Simulation summary

We ran RPBE on ordered SrTi0.5Hf0.5O3 (I4/m) (remark: doubtful) and found that its harmonic mean of the directional hole effective masses is 2.048 mₑ.
We ran r²SCAN on a two-dimensional structure of ordered W0.5Mo0.5Te2 (Cm) (1 ML) (remark: doubtful: it includes the strain energy of another functional's geometry) and found that its ΔEf is -0.17 eV atom⁻¹.
We ran PBE+D3(BJ) on a sheet of InGaSeTe (R3m) (1 layer) and found that its avg. NN distance rNN is 2.635 Å, its vertical distance between the top and bottom atoms is 5.240 Å and its unit-cell parameter a is 4.031 Å.
When ordered Mg0.25Zn0.75O(010) surface (Cm) (slab thickness = 4.9 Å) is calculated with GGA-PBEsol, the ionization potential is 5.83 eV.
We ran GGA-PBE on the (11-20) surface of PbSnSeTe (R3m) (8.9 Å film) and found that its electron affinity (EA) is 3.80 eV.
When Mg6SiSnGe (Imm2) is calculated with DFT-LDA (remark: doubtful: it includes the strain energy of another functional's geometry), the energy relative to the composition-weighted average of Mg6SiGe2 and Mg6SiSn2 in their Immm forms is 6.282 meV/atom.
We ran GGA-PBE on the (001) surface of rock-salt YN (Fm-3m) (12.3 Å film) and found that its electron affinity (EA) is 2.97 eV.
We ran r²SCAN on PbSiGe2 (R3m) and found that its DOS within ~0.4 eV of EF is 0.144 states/eV per atom.
We ran GGA-PBE on SrCaOsH6 (F-43m) and found that its energy relative to the composition-weighted average of Sr2OsH6 and Ca2OsH6 in their Fm-3m forms is 11.16 meV/atom.
We ran GGA-PBE on RbGeCl3 (P21/m) and found that its electron band mass is 1.05 mₑ.
We ran DFT-LDA on a two-dimensional structure of SnBiSbTe4 (R3m) (2 monolayers) and found that its cleavage energy is 0.31 J/m².
We ran revPBE on ordered NiGe0.5Si0.5(010) surface (Pmc21) (slab thickness = 11.5 Å) and found that its workfunction is 3.92 eV.
We ran HSE06@PBE on the (001) surface of SiGe (Pmma) (22.4 Å film, hydrogen-capped) and found that its calculated minimum direct energy gap is 1.284 eV.
We ran r²SCAN on Al-site Zn (ZnAl) (next to 9 Al and 3 Mo) in MoAl5 (P-1) (1 out of 30) and found that its unit-cell parameter a is 4.909 Å, its unit cell dimension b is 4.910 Å, its unit cell dimension c is 9.150 Å, its average bond length at the dopant site (12 nearest neighbors) is 2.777 Å and its relative variation of the volume per atom is -0.086 %.
When a neutral O vacancy (VO) (site 3 of 6) in ordered Hf0.25Zr0.75O2 (Pmm2) (24-atom simulation cell) is calculated with HSE06@PBE, the calculated maximum gap around the Fermi energy is 3.457 eV and the calculated E_gap (HOMO-LUMO) is 1.975 eV.
We ran r²SCAN on a neutral Sn-on-Si antisite (SnSi) (next to 3 Ge and 1 Si) in ordered Si0.5Ge0.25Sn0.25 (P3m1) (32-atom simulation cell, with respect to the elemental phases) and found that its formation energy E_f is 0.10 eV.